Computed values

LAK on r2SCAN geometries predicts that heavily Sn-doped InAlP2 (P-4m2) with 3.12% substitution on the Al sublattice (3.4×10²⁰ cm⁻³) (ordered alloy, periodic array of neutral dopants, at the undoped r2SCAN lattice, no spin-orbit coupling) (remark: not checked against measurements; other states lie between the host-like edges) has a theoretical doping-induced band gap change between the host-like band edges of -0.006 eV.

r2SCAN+rVV10 gives a free-standing (101) film of 2 cation layers cut from rutile (P42/mnm) SnO2 (bare) (remark: not checked against measurements) an effective coordination number in cation layer 1 from the surface, averaged over both faces of 4.8.

HSE06 on r2SCAN geometries predicts that an In atom (bonded to 5 O; 3.85 Å from the defect) at interstitial H (charge -1; as a hydroxyl; nearest metals In at 2.4 Å, In at 2.7 Å, In at 2.8 Å, Ga at 2.9 Å and In at 3.4 Å) in amorphous multicomponent oxide with In, Ga and Zn cations in a mole ratio of 10:1:1 (remark: such values missed their lab check, which had only other elements; a learned potential made the glass; the structure isn't a minimum in HSE06; it may ionize in a larger cell; metals trap two of the electrons, and in HSE06 such forms are almost never as stable as charge +1; includes a lasting rearrangement of the glass) has a ¹¹⁵In quadrupolar coupling constant C_Q of -201 MHz.

hybrid DFT (HSE06) gives (V_N + Cl) near the interface of polar-oriented Al0.25Ga0.75N with overlying Si3N4 (1.4 Å into the Al0.25Ga0.75N from interface 1, the metal face, (0001), of Al0.25Ga0.75N against Si3N4) (remark: one site in one model) an integrated spin density in charge state +2 of 0.00 μ_B, a d(Cl–Ga), shortest bond of the Cl atom, q = +2 of 2.364 angstrom and a Q(Cl) from IAO analysis, charge state +2 of 0.05 e.

rev-vdW-DF2 predicts that an ordered monolayer of the amine C4H11N (R-NH2 → RNH2*, R = butyl) on pristine (110) facet of Ta (5.21 molecules per nm², 2 per cell) (remark: this kind of calculation missed its lab check; such changes were mostly too negative) has a Φ_coated − Φ_uncoated of -2.98 eV.

LAK on r2SCAN geometries gives a Zn atom (bonded to 5 O; to 4 O without the defect; 2.48 Å from the defect) at interstitial H (charge +1; as a hydroxyl; nearest metals Zn at 2.5 Å, Zn at 2.6 Å, Zn at 2.6 Å, Zn at 2.7 Å and Zn at 2.7 Å) in amorphous oxide of Ga and Zn in the atomic ratio 1:5 (remark: such values missed their lab check; a learned potential made the glass; includes a lasting rearrangement of the glass; the sign means little, as η is near 1) a ⁶⁷Zn quadrupole coupling constant (C_Q) of -7.0 MHz.

DFT (r2SCAN) predicts that S on C's site at the C core of the 30° Shockley partial in SiC [F-43m] (Burgers vector 1/6⟨112⟩, line along ⟨110⟩, glide plane (111), core structure: glide set, with its core atoms paired along the line, one defect per 12.3 Å of line) has a S nearest-neighbour distance at the dislocation core (q = +1) of 2.08 angstrom, a Loewdin partial charge of the sulfur atom at the dislocation core, for overall defect charge +1 of -0.10 e, a Hirshfeld moment on the S atom at the dislocation core (q = +1) of 0.01 μ_B, a separation between the most favourable binding site and the centre of the dislocation core in charge state +1 of 0.5 angstrom and an excess Voronoi volume, in the undecorated dislocation core, of the lowest-energy site for defect charge +1 of -4.2 %.

LC-ωPBE-D3(BJ)/SMD//B3LYP-D4 with no outer waters and a literature proton hydration energy gives the acid–base equilibrium [Au(C2H3N3)(H2O)3]³⁺ ⇌ H⁺ + [Au(C2H3N3)(OH)(H2O)2]²⁺ in aqueous medium (ligand, in any protonation state: 1,2,4-triazole) (remark: the same calculation in ωB97M-V/SMD missed its lab check; the method's mean absolute error on like measurements is 4.1 log units) a pKa value at 25 °C of -14.4.